Calculated properties

formula  space group  functional  remark  formation enthalpy [eV/atom]
Y6NiPdAg4  C2/m  AM05  doubtful: it includes the strain energy of another functional's geometry  -0.39
orthorhombic TaNbPt3  Cmcm  r²SCAN-L  -  -0.59
Mg4GeSe3S2  Cm  HSE06  -  -1.18
tetragonal NbSbP2O10  P4mm  r2SCAN  -  -2.28
SnSiAs2  I-42d  PET-OMAD-S (machine-learned potential)  -  0.11
hexagonal CaAuAs  P-6m2  PET-OMAD-S (machine-learned potential)  -  -0.83
La2Bi2O4SeS  Pm  MACE-MPA-0 (machine-learned potential)  -  -2.14
trigonal RbHgAlF6  P312  HSE06  -  -2.83
tetragonal MgLaNiSi2  I-4m2  LDA  -  -0.61
orthorhombic In4GaP4Sb  Imm2  PET-MAD-S 1.6 (machine-learned potential)  -  -0.32
trigonal InGa5Bi6  P3m1  r²SCAN+D3(BJ)+SOC  -  0.02
monoclinic MgZnGe2O6  C2/c  vdW-DF-cx  doubtful: it includes the strain energy of another functional's geometry  -1.92
tetragonal NiGaGe  P4/nmm  PBEsol  -  -0.28
tetragonal SrMgMnPt2  I-4m2  r²SCAN+rVV10  not the ground state; doubtful: it includes the strain energy of another functional's geometry  -0.76
tetragonal Rb2SeCl4Br2  I4/mmm  r2SCAN  -  -1.27
orthorhombic Sr2Zn4GaSnGe2  Amm2  r2SCAN  -  -0.42
rhombohedral PbHfO3  R3m  r2SCAN  -  -2.86
Ga6AsSb5  P3m1  HSE06  doubtful: it includes the strain energy of another functional's geometry  -0.27
hexagonal NbNi2  P6/mmm  MACE-MPA-0 (machine-learned potential)  -  -0.19
tetragonal In4NP2As  P-4m2  PBEsol  -  -0.05
monoclinic Sc6Sb2PS3  C2/m  PET-OMAD-S (machine-learned potential)  -  -1.58
rhombohedral YZrP2  R-3m  PET-OMAD-S (machine-learned potential)  -  -1.58
hexagonal SrCd2Al3  P6/mmm  LDA  -  -0.16
monoclinic Sr2MgI6  C2/m  HSE06  doubtful: it includes the strain energy of another functional's geometry  -1.72
orthorhombic Sr3SeTe2  Immm  BLYP  doubtful: it includes the strain energy of another functional's geometry  -1.94
RbScGeCl6  P312  MACE-MPA-0 (machine-learned potential)  -  -1.81
orthorhombic LiFeSeS  I212121  PBEsol  not the ground state; doubtful  -0.54
monoclinic In2BNSb2  Cm  r2SCAN  -  0.08
trigonal CaMg5As4  P-3m1  MS1  -  -0.83
TlBr2I  P63/mmc  LDA  -  -0.72
monoclinic NbAsP  C2/m  r2SCAN  -  -0.68
cubic LiHfPtGa  F-43m  PET-OMAD-S (machine-learned potential)  -  -0.81